First-principles data

Formula; System; Functional; Remark; Solution energy (taking up rutile SnO2 and giving off monoclinic ZrO2) [eV per Sn]
freestanding (101)-oriented tetragonal ZrO2 (P42/nmc) thin film with a thickness of 6 cation layers; clean film indexed on a 3.6 × 3.6 × 5.2 Å cell, 1 Sn_Zr per 45 Å² surface supercell, dopants in the outer cation layer; one-shot HSE06 on r²SCAN+rVV10 orbitals and geometries; not checked against measurements; 0.350